At the r²SCAN+rVV10 level, Ga9Nb4Ti4Li2Na in P4/nmm shows a Wulff-shape surface energy Σγ_hkl A_hkl/ΣA_hkl of 0.54 J m-2, a relative area of the most exposed facet family in the Wulff construction of 76 %, an equilibrium crystal shape (ECS) flatness of 6.1, an elongation of the equilibrium crystal habit of 1, a Wadell sphericity of the Wulff polyhedron of 0.56 and an E_f of a 5 nm nanoparticle of -0.251 eV per atom.
According to DFT (r2SCAN), Cr22KS36 in P-1 has a Wulff-shape surface energy Σγ_hkl A_hkl/ΣA_hkl of 0.22 J m-2 and a relative area of the most exposed facet family in the Wulff construction of 78 %.
At the DFT (r2SCAN) level, Lu3O in P-3m1 shows a Wulff-shape surface energy Σγ_hkl A_hkl/ΣA_hkl of 0.93 J m-2, a relative area of the most exposed facet family in the Wulff construction of 35 %, an equilibrium crystal shape (ECS) flatness of 1.66, an elongation of the equilibrium crystal habit of 1, a Wadell sphericity of the Wulff polyhedron of 0.88 and an E_f of a 5 nm nanoparticle of -1.355 eV per atom.
According to DFT (r2SCAN), Au2Zr2Sc in I4/mmm has a Wulff-shape surface energy Σγ_hkl A_hkl/ΣA_hkl of 1.49 J m-2, an equilibrium crystal shape (ECS) flatness of 1.09, an elongation of the equilibrium crystal habit of 1, a Wadell sphericity of the Wulff polyhedron of 0.96 and an E_f of a 5 nm nanoparticle of -0.360 eV per atom.
At the DFT (r2SCAN) level, distrontium ruthenate in Pbam shows a Wulff-shape surface energy Σγ_hkl A_hkl/ΣA_hkl of 0.82 J m-2, a relative area of the most exposed facet family in the Wulff construction of 50 %, an equilibrium crystal shape (ECS) flatness of 1.03, an elongation of the equilibrium crystal habit of 1.85, a Wadell sphericity of the Wulff polyhedron of 0.86 and an E_f of a 5 nm nanoparticle of -2.173 eV per atom.
At the r²SCAN+rVV10 level, barium monogermanide in Cmcm shows a Wulff-shape surface energy Σγ_hkl A_hkl/ΣA_hkl of 0.53 J m-2, a relative area of the most exposed facet family in the Wulff construction of 49 %, an equilibrium crystal shape (ECS) flatness of 1.34, an elongation of the equilibrium crystal habit of 1.24, a Wadell sphericity of the Wulff polyhedron of 0.85 and an E_f of a 5 nm nanoparticle of -0.593 eV per atom.
According to DFT (r2SCAN), Ni3Y4Si in Pmm2 has a Wulff-shape surface energy Σγ_hkl A_hkl/ΣA_hkl of 1.13 J m-2, a relative area of the most exposed facet family in the Wulff construction of 47 %, an equilibrium crystal shape (ECS) flatness of 1.27, an elongation of the equilibrium crystal habit of 1.03, a Wadell sphericity of the Wulff polyhedron of 0.90 and an E_f of a 5 nm nanoparticle of -0.311 eV per atom.
At the DFT (r2SCAN) level, Hg4Hf6C5 in P-3m1 shows a Wulff-shape surface energy Σγ_hkl A_hkl/ΣA_hkl of 0.95 J m-2, a relative area of the most exposed facet family in the Wulff construction of 57 %, an equilibrium crystal shape (ECS) flatness of 2.72, an elongation of the equilibrium crystal habit of 1, a Wadell sphericity of the Wulff polyhedron of 0.73 and an E_f of a 5 nm nanoparticle of -0.610 eV per atom.
At the DFT (r2SCAN) level, Ti3Ru4Ge in Im-3m shows a Wulff-shape surface energy Σγ_hkl A_hkl/ΣA_hkl of 2.64 J m-2, an equilibrium crystal shape (ECS) flatness of 1, an elongation of the equilibrium crystal habit of 1, a Wadell sphericity of the Wulff polyhedron of 0.96 and an E_f of a 5 nm nanoparticle of -0.501 eV per atom.
According to DFT (r2SCAN), BeRb2SiS4 in C2/c has a Wulff-shape surface energy Σγ_hkl A_hkl/ΣA_hkl of 0.25 J m-2, a relative area of the most exposed facet family in the Wulff construction of 20 %, an equilibrium crystal shape (ECS) flatness of 1.45, an elongation of the equilibrium crystal habit of 1.06, a Wadell sphericity of the Wulff polyhedron of 0.89 and an E_f of a 5 nm nanoparticle of -1.201 eV per atom.
According to DFT (r2SCAN), Ga2Hf5B8 in P-6m2 has a Wulff-shape surface energy Σγ_hkl A_hkl/ΣA_hkl of 1.77 J m-2, a relative area of the most exposed facet family in the Wulff construction of 52 %, an equilibrium crystal shape (ECS) flatness of 2.61, an elongation of the equilibrium crystal habit of 1, a Wadell sphericity of the Wulff polyhedron of 0.80 and an E_f of a 5 nm nanoparticle of -0.699 eV per atom.
According to DFT (r2SCAN), IrSrO4 in Pnma has a Wulff-shape surface energy Σγ_hkl A_hkl/ΣA_hkl of 0.59 J m-2, a relative area of the most exposed facet family in the Wulff construction of 41 %, an equilibrium crystal shape (ECS) flatness of 1.2, an elongation of the equilibrium crystal habit of 1.14, a Wadell sphericity of the Wulff polyhedron of 0.91 and an E_f of a 5 nm nanoparticle of -1.510 eV per atom.
According to r²SCAN+rVV10, CuInSe2 in P-4m2 has a Wulff-shape surface energy Σγ_hkl A_hkl/ΣA_hkl of 0.53 J m-2, a relative area of the most exposed facet family in the Wulff construction of 52 %, an equilibrium crystal shape (ECS) flatness of 1.54, an elongation of the equilibrium crystal habit of 1, a Wadell sphericity of the Wulff polyhedron of 0.89 and an E_f of a 5 nm nanoparticle of -0.427 eV per atom.
At the DFT (r2SCAN) level, cubic Zr2C in Fd-3m shows a Wulff-shape surface energy Σγ_hkl A_hkl/ΣA_hkl of 1.99 J m-2, an equilibrium crystal shape (ECS) flatness of 1, an elongation of the equilibrium crystal habit of 1, a Wadell sphericity of the Wulff polyhedron of 0.91 and an E_f of a 5 nm nanoparticle of -0.454 eV per atom.
At the DFT (r2SCAN) level, Cu12Ni4Tb7CsSi14Sb2 in P4/mmm shows a Wulff-shape surface energy Σγ_hkl A_hkl/ΣA_hkl of 0.62 J m-2, a relative area of the most exposed facet family in the Wulff construction of 73 %, an equilibrium crystal shape (ECS) flatness of 5.08, an elongation of the equilibrium crystal habit of 1, a Wadell sphericity of the Wulff polyhedron of 0.61 and an E_f of a 5 nm nanoparticle of -0.523 eV per atom.
According to DFT (r2SCAN), Ga9Ti30CsC18O6 in P-62m has a Wulff-shape surface energy Σγ_hkl A_hkl/ΣA_hkl of 0.62 J m-2, a relative area of the most exposed facet family in the Wulff construction of 76 %, an equilibrium crystal shape (ECS) flatness of 5.72, an elongation of the equilibrium crystal habit of 1, a Wadell sphericity of the Wulff polyhedron of 0.57 and an E_f of a 5 nm nanoparticle of -1.135 eV per atom.
At the r²SCAN+rVV10 level, RaGe3 in R-3m (remark: with most of the surface rearranged) shows a Wulff-shape surface energy Σγ_hkl A_hkl/ΣA_hkl of 0.57 J m-2, a relative area of the most exposed facet family in the Wulff construction of 51 %, an equilibrium crystal shape (ECS) flatness of 1, an elongation of the equilibrium crystal habit of 1.36, a Wadell sphericity of the Wulff polyhedron of 0.90 and an E_f of a 5 nm nanoparticle of -0.193 eV per atom.
According to r²SCAN+rVV10, Al4RbSb3Te2 in P-4m2 has a Wulff-shape surface energy Σγ_hkl A_hkl/ΣA_hkl of 0.56 J m-2, a relative area of the most exposed facet family in the Wulff construction of 39 %, an equilibrium crystal shape (ECS) flatness of 1.76, an elongation of the equilibrium crystal habit of 1, a Wadell sphericity of the Wulff polyhedron of 0.89 and an E_f of a 5 nm nanoparticle of -0.357 eV per atom.
According to r²SCAN+rVV10, K5As4 in P21 (remark: with most of the surface rearranged) has a Wulff-shape surface energy Σγ_hkl A_hkl/ΣA_hkl of 0.26 J m-2, a relative area of the most exposed facet family in the Wulff construction of 25 %, an equilibrium crystal shape (ECS) flatness of 1.25, an elongation of the equilibrium crystal habit of 1.28, a Wadell sphericity of the Wulff polyhedron of 0.91 and an E_f of a 5 nm nanoparticle of -0.418 eV per atom.
According to r²SCAN+rVV10, Al3CaTlSi5O16 in P-1 has a Wulff-shape surface energy Σγ_hkl A_hkl/ΣA_hkl of 0.57 J m-2, a relative area of the most exposed facet family in the Wulff construction of 65 %, an equilibrium crystal shape (ECS) flatness of 3.66, an elongation of the equilibrium crystal habit of 1.24, a Wadell sphericity of the Wulff polyhedron of 0.66 and an E_f of a 5 nm nanoparticle of -2.980 eV per atom.
According to DFT (r2SCAN), Pd6Se in P4/mmm has a Wulff-shape surface energy Σγ_hkl A_hkl/ΣA_hkl of 1.05 J m-2, a relative area of the most exposed facet family in the Wulff construction of 33 %, an equilibrium crystal shape (ECS) flatness of 1.69, an elongation of the equilibrium crystal habit of 1, a Wadell sphericity of the Wulff polyhedron of 0.91 and an E_f of a 5 nm nanoparticle of 0.039 eV per atom.
According to DFT (r2SCAN), cubic V2AlO4 has a Wulff-shape surface energy Σγ_hkl A_hkl/ΣA_hkl of 1.98 J m-2, an equilibrium crystal shape (ECS) flatness of 1, an elongation of the equilibrium crystal habit of 1, a Wadell sphericity of the Wulff polyhedron of 0.96 and an E_f of a 5 nm nanoparticle of -2.675 eV per atom.
According to r²SCAN+rVV10, germanium monosulfide in Pnma has a Wulff-shape surface energy Σγ_hkl A_hkl/ΣA_hkl of 0.33 J m-2, a relative area of the most exposed facet family in the Wulff construction of 32 %, an equilibrium crystal shape (ECS) flatness of 1.08, an elongation of the equilibrium crystal habit of 1.1, a Wadell sphericity of the Wulff polyhedron of 0.90 and an E_f of a 5 nm nanoparticle of -0.212 eV per atom.
According to DFT (r2SCAN), FeNi3 in Cmmm has a Wulff-shape surface energy Σγ_hkl A_hkl/ΣA_hkl of 2.34 J m-2, an equilibrium crystal shape (ECS) flatness of 1, an elongation of the equilibrium crystal habit of 1.02, a Wadell sphericity of the Wulff polyhedron of 0.93 and an E_f of a 5 nm nanoparticle of 0.113 eV per atom.
According to r²SCAN+rVV10, strontium manganite in Pnma has a Wulff-shape surface energy Σγ_hkl A_hkl/ΣA_hkl of 1.06 J m-2, a relative area of the most exposed facet family in the Wulff construction of 44 %, an equilibrium crystal shape (ECS) flatness of 1.05, an elongation of the equilibrium crystal habit of 1.98, a Wadell sphericity of the Wulff polyhedron of 0.87 and an E_f of a 5 nm nanoparticle of -2.553 eV per atom.
At the DFT (r2SCAN) level, TaSiSb in P4/nmm shows a Wulff-shape surface energy Σγ_hkl A_hkl/ΣA_hkl of 1.29 J m-2, a relative area of the most exposed facet family in the Wulff construction of 32 %, an equilibrium crystal shape (ECS) flatness of 1.8, an elongation of the equilibrium crystal habit of 1, a Wadell sphericity of the Wulff polyhedron of 0.90 and an E_f of a 5 nm nanoparticle of -0.124 eV per atom.
According to DFT (r2SCAN), Pd6La2Ge in Fm-3m has a Wulff-shape surface energy Σγ_hkl A_hkl/ΣA_hkl of 1.20 J m-2, a relative area of the most exposed facet family in the Wulff construction of 52 %, an equilibrium crystal shape (ECS) flatness of 1, an elongation of the equilibrium crystal habit of 1, a Wadell sphericity of the Wulff polyhedron of 0.96 and an E_f of a 5 nm nanoparticle of -0.647 eV per atom.
According to DFT (r2SCAN), KClF in I4/mmm has a Wulff-shape surface energy Σγ_hkl A_hkl/ΣA_hkl of 0.18 J m-2, a relative area of the most exposed facet family in the Wulff construction of 50 %, an equilibrium crystal shape (ECS) flatness of 1, an elongation of the equilibrium crystal habit of 1.32, a Wadell sphericity of the Wulff polyhedron of 0.86 and an E_f of a 5 nm nanoparticle of -1.982 eV per atom.
According to DFT (r2SCAN), HfY2N2Se2 in I41/acd (face: (0 0 1)) has a Wulff-shape surface energy Σγ_hkl A_hkl/ΣA_hkl of 0.44 J m-2, a relative area of the most exposed facet family in the Wulff construction of 70 %, an equilibrium crystal shape (ECS) flatness of 4.25, an elongation of the equilibrium crystal habit of 1, a Wadell sphericity of the Wulff polyhedron of 0.64 and an E_f of a 5 nm nanoparticle of -1.916 eV per atom.
According to r²SCAN+rVV10, LiCu in P4/nmm (remark: with most of the surface rearranged) has a Wulff-shape surface energy Σγ_hkl A_hkl/ΣA_hkl of 0.84 J m-2, a relative area of the most exposed facet family in the Wulff construction of 28 %, an equilibrium crystal shape (ECS) flatness of 1.14, an elongation of the equilibrium crystal habit of 1, a Wadell sphericity of the Wulff polyhedron of 0.96 and an E_f of a 5 nm nanoparticle of 0.141 eV per atom.
At the r²SCAN+rVV10 level, GaCsTe2 in I4/mcm shows a Wulff-shape surface energy Σγ_hkl A_hkl/ΣA_hkl of 0.28 J m-2, a relative area of the most exposed facet family in the Wulff construction of 42 %, an equilibrium crystal shape (ECS) flatness of 1, an elongation of the equilibrium crystal habit of 1.23, a Wadell sphericity of the Wulff polyhedron of 0.96 and an E_f of a 5 nm nanoparticle of -0.782 eV per atom.
According to DFT (r2SCAN), AlRh4VMg2 in Fd-3m (face: (1 1 1)) has a Wulff-shape surface energy Σγ_hkl A_hkl/ΣA_hkl of 2.02 J m-2, an equilibrium crystal shape (ECS) flatness of 1, an elongation of the equilibrium crystal habit of 1, a Wadell sphericity of the Wulff polyhedron of 0.94, an E_f of a 5 nm nanoparticle of -0.474 eV per atom and a relative area of the {111} form in the equilibrium morphology of 4 %.